DFT results

formula & system & method & remark & ²H C_Q [MHz] & quadrupolar asymmetry parameter η$_{Q}$ \\
\hline
InGaZnO$_{4}$ in the amorphous phase & H atom (neighbours In at 1.73 Å (which has 3 O), In at 2.08 Å (5 O); nearest O at 2.40 and 2.80 Å) at an O vacancy holding one H (charge -1; as H on metal; the missing O was bonded to 3 In and 1 Zn; nearest metals Zn at 1.5 Å, Zn at 1.7 Å, Zn at 1.8 Å, Zn at 2.4 Å and Zn at 3.2 Å) & LAK on r2SCAN geometries & such values missed their lab check, which had only other elements; a learned potential made the glass; metals trap two of the electrons, and in HSE06 such forms are almost never as stable as charge +1; includes a lasting rearrangement of the glass & 0.078 & 0.07 \\